Computed values

- InGaZnO<sub>4</sub> in a low-density amorphous state at 4.75 g/cm³, In atom (neighbours O at 2.04, 2.09, 2.13, 2.19 and 2.22 Å; nearest metal Ga at 2.95 Å; 4.76 Å from the defect) at an O vacancy (charge +1; the missing O was bonded to 3 In; nearest metals In at 2.2 Å, In at 2.3 Å, In at 3.0 Å, Zn at 3.2 Å and In at 3.7 Å): r²SCAN (remark: not checked against measurements; a learned potential made the glass; this method's Ga and In couplings were 30 to 70% too small in two measured radicals; the isotropic part lacks core polarization; this form is never the stable one in HSE06) isotropic ¹¹⁵In hyperfine coupling 205 MHz, principal ¹¹⁵In hyperfine value (smallest in size) 203 MHz, principal ¹¹⁵In hyperfine value (middle in size) 203 MHz, principal ¹¹⁵In hyperfine value (largest in size) 210 MHz